| compound | symmetry | method | lowest optical phonon at the zone centre (negative if imaginary) [cm⁻¹] |
|---|---|---|---|
| TiMoN2 | #174 | PET-OMat-S (machine-learned potential) | 161.9 |